Calculated properties

ScAuAg (space group I4mm) | MACE-MPA-0 (machine-learned potential) | E_f -0.59 eV atom⁻¹
Ta2LuYO8 (space group I-4) | r²SCAN | hole effective mass mh* harmonically averaged over directions 2.042 mₑ
ZrBa2O2Se2 (space group I4/mmm) | PBEsol (remark: doubtful: two programs disagree under PBEsol) | lowest q = 0 optical phonon frequency ν_opt (minus sign if imaginary) -77.38 cm⁻¹
Ca4K2RbCsP4 (space group I4mm) | r²SCAN | hole effective mass mh* harmonically averaged over directions 0.975 mₑ
CP2OSe2 (space group P2_12_12_1) | rev-vdW-DF2 | volume per atom 22.2 Å³/atom
CuPt2Cr (space group P4/mmm) | HSE06 | magnetization M 0.00 μB/atom
Ni9Co2As (space group P4/mmm) | r²SCAN | volume per atom 10.9 Å³/atom
MnFeCo2Si2 (space group Pmc21) | MACE-MPA-0 (machine-learned potential) (remark: without LO-TO splitting) | top zone-centre optical mode 383 cm⁻¹
aurous iodide (space group Cmcm) | rev-vdW-DF2 | shear modulus (VRH average) 7.37 GPa | VRH Young's modulus 18.68 GPa | Poisson's ratio νH in the Hill approximation 0.267
Ni5Pt2Fe2Mn (space group P4/mmm), +1% uniaxial strain along [100] | BEEF-vdW | magnetization M 1.22 μB/atom
GeHf4S7Se3 (space group P3m1) | PBE0 | calculated minimum vertical band gap 2.178 eV
C2HgN2Se2 (space group C2/m), at 0.5 GPa | LDA | hole effective mass mh* harmonically averaged over directions 0.647 mₑ
Cs4CrSiBr12 (space group R-3m) | HSE06 | mean density of states in a window of roughly ±0.4 eV centred on EF 0.574 states/eV per atom | spin polarization near EF 36.72 % | maximum local spin moment 2.851 μ_B
AlGaInN3 (space group Pmm2), Pmm2 order with 20% unlike pairs | mBEEF (remark: doubtful: it includes the strain energy of another functional's geometry) | energy per atom referenced to the Pmm2-ordered phase with 60% unlike pairs 3.973 meV/atom
Au2AgCu2In (space group P3m1) | vdW-DF3-opt1 | mean density of states in a window of roughly ±0.2 eV centred on EF 0.291 states/eV per atom
rocksalt lutetium monobismuthide (space group Fm-3m) | LDA+SOC | mean density of states in a window of roughly ±0.2 eV centred on EF 0.187 states/eV per atom | mean magnitude of the group velocity on the Fermi surface 6.893 10⁵ m/s
Pt7Ni2 (space group Fmmm) | r²SCAN (remark: doubtful) | E_f -0.08 eV atom⁻¹
Sn2Cu3NiCo2 (space group Pm), -0.5% uniaxial strain along [001] | PBEsol | volume per atom 13.0 Å³/atom
Co2Pu (space group Fd-3m) | PBEsol (remark: doubtful) | lowest q = 0 optical phonon frequency ν_opt (minus sign if imaginary) 94.74 cm⁻¹
Ge2SnSiO8 (space group Pmmm), +2% uniaxial strain along [001] | PBEsol | hole effective mass mh* harmonically averaged over directions 1.510 mₑ | energy relative to the unstrained structure 4.761 meV/atom | uniaxial stress (tension positive) 7.932 GPa
GeAsSe (space group Pnna), +1.5% uniaxial strain along [100] | r2SCAN+D3(BJ) | longest Se bond length in the first coordination shell 2.381 Å | mean ε_trans -0.636 %
Si2CGe (space group Cm), -1.5% biaxial strain in the (001) plane | r²SCAN | mean density of states in a window of roughly ±0.4 eV centred on EF 0.122 states/eV per atom | energy relative to the unstrained structure 5.578 meV/atom | average in-plane stress (tensile positive) -3.764 GPa
orthorhombic perovskite GaYO3 | PBEsol | electron band mass 0.46 mₑ
kesterite-type CZSiS | PET-MAD-S 1.6 (machine-learned potential) | shear modulus (VRH average) 32.88 GPa | VRH Young's modulus 86.75 GPa | C11 106.1 GPa | C12 65.67 GPa | C13 67.16 GPa | C33 106.7 GPa
Pt2NpGe2 (space group I4/mmm) | PBEsol (remark: not the ground state) | lowest q = 0 optical phonon frequency ν_opt (minus sign if imaginary) 54.80 cm⁻¹
WVO4 (space group I41md), +3% uniaxial strain along [100] | TASK | mean density of states in a window of roughly ±0.4 eV centred on EF 0.361 states/eV per atom
digallium trisulfide (space group Cm), -0.8% uniaxial strain along [001] | r²SCAN | longest Ga bond length in the first coordination shell 2.371 Å | mean ε_trans 0.241 %
Ni2TiSi6 (space group P-3m1) | r²SCAN | volume per atom 14.1 Å³/atom
SnPb2C2 (space group Imm2) | LDA | mean density of states in a window of roughly ±0.2 eV centred on EF 0.379 states/eV per atom
zinc pyroarsenate (space group P-1) | r²SCAN | optical absorption threshold at 10 per micron 4.613 eV | 589 nm reflectivity 9.963 % | index of refraction at 589 nm 1.923 | absorption index k at 589 nm 0.000 | index of refraction at 193 nm 2.000 | absorption index k at 193 nm 0.619
Mo2Nb2S5Se3 (space group P3m1), at 3 GPa | TASK | mean density of states in a window of roughly ±0.4 eV centred on EF 0.446 states/eV per atom
CoW (space group Pm-3m) | PBEsol (remark: not the ground state) | magnetization M 0.79 μB/atom